First-principles data

Ru (elemental ruthenium) [#194], ordered substitutional alloy with Mo occupying 1/16 of the Ru sites, Ru15Mo (P-6m2), uncharged cell, stretched in the [0001] direction with all other strains free to relax; r²SCAN; strain perpendicular to both the pulling direction and [2-1-10] at 1% axial extension -0.2 %; strain perpendicular to both the pulling direction and [2-1-10] at 2.5% axial extension -0.5 %; strain perpendicular to both the pulling direction and [2-1-10] at 5% axial extension -1.0 %; strain perpendicular to both the pulling direction and [2-1-10] at 7.5% axial extension -1.4 %; strain perpendicular to both the pulling direction and [2-1-10] at 8.8% axial extension -1.5 %; strain perpendicular to both the pulling direction and [2-1-10] at 10% axial extension -1.7 %
TiAl (titanium monoaluminide) [#123], CuAu-type (L1_0) structure, tension along [001] under constant 2 GPa triaxial (hydrostatic) tension, other stress components relaxed, stress and strain taken from the hydrostatic reference; r²SCAN (remark: past the first instability in r2SCAN); transverse strain along [100] at 35% tensile strain -5.1 %; transverse strain along [100] at 37.5% tensile strain -5.2 %; transverse strain along [100] at 40% tensile strain -5.3 %; transverse strain along [100] at 42.5% tensile strain -5.4 %
VSi2 (vanadium disilicide) [#180], C40 structure, uniaxial tension along [2-1-10], all other stress components relaxed; r²SCAN (remark: run without spin, though a magnetic state lies lower at the highest stress); strain perpendicular to both the pulling direction and [0001] at 15% axial extension -0.7 %; strain perpendicular to both the pulling direction and [0001] at 17.5% axial extension -0.8 %; strain perpendicular to both the pulling direction and [0001] at 20% axial extension -0.7 %; strain perpendicular to both the pulling direction and [0001] at 22.5% axial extension -0.6 %
TiO2 [I41/amd], anatase structure, in tension along [110], other stresses relaxed; r²SCAN (remark: past the first instability in r2SCAN); strain perpendicular to both the pulling direction and [001] at 37.5% axial extension -8.2 %; strain perpendicular to both the pulling direction and [001] at 40% axial extension -8.1 %; strain perpendicular to both the pulling direction and [001] at 42.5% axial extension -8.0 %; strain perpendicular to both the pulling direction and [001] at 45% axial extension -7.9 %; strain perpendicular to both the pulling direction and [001] at 47.5% axial extension -7.6 %; strain perpendicular to both the pulling direction and [001] at 50% axial extension -7.4 %
Mo (molybdenum) [#229], ordered substitutional alloy with In occupying 1/16 of the Mo sites, charge-neutral Mo15In cell with Pm-3m symmetry, uniaxial tensile loading along [100], all other stress components relaxed to zero; r²SCAN; strain perpendicular to both the pulling direction and [010] at 1% axial extension -0.3 %; strain perpendicular to both the pulling direction and [010] at 2.5% axial extension -0.7 %; strain perpendicular to both the pulling direction and [010] at 5% axial extension -1.4 %; strain perpendicular to both the pulling direction and [010] at 7.5% axial extension -2.1 %; strain perpendicular to both the pulling direction and [010] at 10% axial extension -2.8 %; strain perpendicular to both the pulling direction and [010] at 11.2% axial extension -3.3 %
PtAl2 (platinum dialuminide) [#225], cubic fluorite, constant equitriaxial tension of 2 GPa plus stretching along [111], other σ components relaxed, Δσ and Δε taken from the equitriaxial state; r²SCAN; transverse strain along [1-10] at 15% tensile strain -5.0 %
TiN (titanium(III) nitride) [#225], ordered substitutional alloy with Si occupying 1/8 of the Ti sites, neutral Ti7SiN8 cell of symmetry Fm-3m, in tension along [100], other stresses relaxed; r²SCAN; transverse strain along [010] at 13.8% tensile strain -2.0 %
AlN (aluminium nitride) [#186], ordered substitutional alloy with B occupying 1/8 of the Al sites, wurtzite, charge-neutral Al7BN8 supercell, space group P3m1, uniaxial tension along [0001], other stress components relaxed; r²SCAN (remark: the structure may change to another form before the highest stress); transverse strain along [2-1-10] at 11.6% tensile strain -1.5 %; transverse strain along [2-1-10] at 12.8% tensile strain -1.5 %; transverse strain along [2-1-10] at 13.4% tensile strain -1.5 %; transverse strain along [2-1-10] at 13.8% tensile strain -1.5 %; transverse strain along [2-1-10] at 14.1% tensile strain -1.7 %